Simulation summary

Ca2Ga2O5 (space group Ima2), +2% biaxial strain in the (001) plane
functional: GGA-PBEsol
remark: doubtful
hole mass (harmonic mean over directions): 1.040 m_e

BaTl2Se2O8 (space group R-3m), +5.4% shear strain between [0001] and [11-20]
functional: r2SCAN meta-GGA
remark: doubtful
hole mass (harmonic mean over directions): 2.064 m_e

In5P2Sb3 (space group Immm), +2.25% shear strain between [100] and [001]
functional: PET-MAD-S 1.6 (machine-learned potential)
energy relative to the unstrained cell: 1.500 meV/atom
shear stress: 0.867 GPa

Cd2Zn2Se3Te (space group P3m1, No. 156)
functional: Stillinger-Weber (force field)
shear modulus (Hill average): 27.54 GPa
Young's modulus (Hill average): 71.64 GPa
elastic constant C11: 103.8 GPa
elastic constant C12: 45.03 GPa
elastic constant C13: 36.74 GPa
elastic constant C33: 96.44 GPa